DFT results

| compound | system | functional | remark | result |
|---|---|---|---|---|
| gallium-doped TiO2 in the rutile phase (3 Ga replacing Ti, 1 Ga interstitial, 16-f.u. cell) | lowest arrangement found, stress-free, space group P1, the ideal rutile cell's axes a ≤ b | PBEsol on r2SCAN+rVV10 geometries | not checked against measurements; the rutile cell can't hold a distortion that may lower it | average a-axis dynamical effective charge of gallium 4.06 e; avg. Ga Born effective charge (BEC, bb component) 3.70 e; average Born effective charge of Ga along the c axis 3.77 e; average a-axis dynamical effective charge of titanium 5.16 e; avg. Ti Born effective charge (BEC, bb component) 5.22 e; average Born effective charge of Ti along the c axis 6.73 e |
| 8-formula-unit perovskite SrHfO3 cell containing 2 Ga in place of Hf and 1 vacant O site | lowest arrangement found, stress-free, space group Amm2, pseudocubic axes a ≤ b ≤ c | PBEsol on r2SCAN+rVV10 geometries | not checked against measurements | average a-axis dynamical effective charge of gallium 3.78 e; avg. Ga Born effective charge (BEC, bb component) 3.78 e; average Born effective charge of Ga along the c axis 2.23 e; average a-axis dynamical effective charge of oxygen -2.65 e; avg. O Born effective charge (BEC, bb component) -2.65 e; average Born effective charge of O along the c axis -2.56 e |
| rutile cell of 8 TiO2 formula units with 2 Ti replaced with Ga and 1 O atom removed | lowest arrangement found, (110) film clamped to the lattice of RuO2, space group P1, the ideal rutile cell's axes a ≤ b | PBEsol on r2SCAN+rVV10 geometries | not checked against measurements; for one orientation of the dopants | average a-axis dynamical effective charge of gallium 3.22 e; avg. Ga Born effective charge (BEC, bb component) 3.28 e; average Born effective charge of Ga along the c axis 4.03 e; average a-axis dynamical effective charge of titanium 5.74 e; avg. Ti Born effective charge (BEC, bb component) 5.94 e; average Born effective charge of Ti along the c axis 6.49 e |
| rutile TiO2 with 2 Ga for Ti and 1 O vacancy in 8 formula units | lowest arrangement found, (101) film clamped to the lattice of SnO2, space group P1, the ideal rutile cell's axes | PBEsol on r2SCAN+rVV10 geometries | not checked against measurements; for one orientation of the dopants | average a-axis dynamical effective charge of gallium 3.15 e; avg. Ga Born effective charge (BEC, bb component) 3.23 e; average Born effective charge of Ga along the c axis 3.98 e; average a-axis dynamical effective charge of titanium 5.09 e; avg. Ti Born effective charge (BEC, bb component) 5.37 e; average Born effective charge of Ti along the c axis 6.37 e |